Calculated properties

Task: estimate the PBE+D3(BJ) result for 4H-SnS2.
Answer: ΔE vs. 1T structure 0.860 meV atom⁻¹

Q: What does LDA give for the hafnium sulfide HfS2 in Pa-3, cubic (remark: doubtful: it includes the strain energy of another functional's geometry)?
A: The ΔE vs. 1T structure is 255.0 meV atom⁻¹.

Q: What does PBE give for 2H-CrSe2 (remark: doubtful: it includes the strain energy of another functional's geometry)?
A: The ΔE vs. 1T structure is 48.99 meV atom⁻¹.

Task: estimate the optB88-vdW result for HfSe2 in Pa-3.
Answer: ΔE vs. 1T structure 290.2 meV atom⁻¹

Task: estimate the SevenNet-l3i5 (machine-learned potential) result for 2H-VSe2 in P6_3/mmc, hexagonal (remark: doubtful: it includes the strain energy of another functional's geometry).
Answer: ΔE vs. 1T structure -48.77 meV atom⁻¹

Task: estimate the r²SCAN result for the platinum sulfide PtS2 in Pa-3, cubic (remark: doubtful: it includes the strain energy of another functional's geometry).
Answer: ΔE vs. 1T structure 262.6 meV atom⁻¹

Q: What does MACE-MPA-0 (machine-learned potential) give for SnSe2 in P63/mmc (remark: doubtful: it includes the strain energy of another functional's geometry)?
A: The ΔE vs. 1T structure is 223.7 meV atom⁻¹.

Q: What does PBEsol give for the chromium sulfide CrS2 in Fd-3m, cubic (initial space group R-3m) (remark: doubtful: it includes the strain energy of another functional's geometry)?
A: The ΔE vs. 1T structure is 28.35 meV atom⁻¹.

Q: What does PET-MAD-S 1.6+D3(BJ) (machine-learned potential) give for the magnesium chloride MgCl2 in Cmcm, orthorhombic?
A: The ΔE vs. 1T structure is 236.9 meV atom⁻¹.

Q: What does PET-OMAD-S (machine-learned potential) give for NbTe2 in P63/mmc (remark: doubtful: it includes the strain energy of another functional's geometry)?
A: The ΔE vs. 1T structure is -20.97 meV atom⁻¹.